## NbV2MoS6 (R3), +1.5% biaxial strain in the (0001) plane
MACE-MPA-0 (machine-learned potential) results
strain energy: 1.927 meV atom⁻¹
average in-plane normal stress (+ tensile, − compressive): 1.162 GPa

## Ge3SiO8 (Cmmm), +1.5% biaxial strain in the (100) plane
LDA results
reciprocal of the direction-averaged inverse hole effective mass: 1.340 mₑ